We ran r2SCAN on the (001) surface of Rb4OI2 (I4/mmm) and found that its γ_surf is 0.07 J/m^2. We ran r2SCAN on a (10-10) slab of Zr2SnC MAX phase and found that its γ_surf is 1.58 J/m^2. When a (20-1) slab of Sr5La6Nb4O24 (No. 15) is calculated with r2SCAN, the γ_surf is 1.06 J/m^2. We ran r2SCAN on a (100) slab of Cu8AlSi2 (No. 71) and found that its γ_surf is 1.43 J/m^2. We ran r2SCAN on a (041) slab of Nb5Ru (No. 65) and found that its γ_surf is 2.66 J/m^2. When a (10-1) slab of Tb2Pt9Ge3 (No. 15) is calculated with r2SCAN, the γ_surf is 1.47 J/m^2. We ran r2SCAN on a (100) slab of TlAg16B15Se32 (No. 82) (remark: perhaps lowered by a distortion) and found that its γ_surf is 0.45 J/m^2. We ran r2SCAN on a (001) slab of HfTa3Si2 (No. 42) and found that its γ_surf is 2.97 J/m^2. When a (121) slab of CsSH (No. 87) is calculated with r2SCAN+rVV10, the γ_surf is 0.26 J/m^2. When a (321) slab of Th2Al (No. 140) is calculated with r2SCAN+rVV10, the γ_surf is 1.51 J/m^2. We ran r2SCAN on a (010) slab of CdGa4Sb4Se (No. 44) and found that its γ_surf is 0.39 J/m^2. When a (110) slab of CuInSnS4 (No. 91) is calculated with r2SCAN, the γ_surf is 0.45 J/m^2. We ran r2SCAN+U+rVV10 on a (0001) slab of TiVO3 (No. 161) (remark: may be polar) and found that its γ_surf is 1.79 J/m^2. When a (110) slab of weberite-type Ba2U2O7 is calculated with r2SCAN (remark: may be polar), the γ_surf is 0.91 J/m^2. We ran r2SCAN on a (211) slab of Hf2AlSi2 (No. 127) and found that its γ_surf is 1.38 J/m^2. We ran r2SCAN on a (111) slab of SrPbCl2F2 (No. 99) and found that its γ_surf is 0.42 J/m^2. When the (310) surface of Ga2SeS2 (I41md) is calculated with r2SCAN+rVV10 (remark: may be polar), the γ_surf is 0.61 J/m^2. When the (101) surface of Ca2Au3Ga5 (Ibam) is calculated with r2SCAN, the γ_surf is 0.77 J/m^2. We ran r2SCAN on a (103) slab of LaIn4 (No. 74) and found that its γ_surf is 0.70 J/m^2. When a (221) slab of Gd3InSi (No. 65) is calculated with r2SCAN, the γ_surf is 1.05 J/m^2. When the (105) surface of B16SbAs8P7 (I-4) is calculated with r2SCAN (remark: may be polar), the γ_surf is 1.78 J/m^2. When a (0001) slab of Mg2Ni3P (No. 166) (spin-restricted) is calculated with r2SCAN+rVV10, the γ_surf is 1.64 J/m^2. When a (112) slab of scheelite-type BaMoO4 is calculated with r2SCAN+U+rVV10, the γ_surf is 0.64 J/m^2. We ran r2SCAN+rVV10 on the (210) surface of SrIBr (Pnma) (remark: perhaps lowered by a distortion) and found that its γ_surf is 0.31 J/m^2.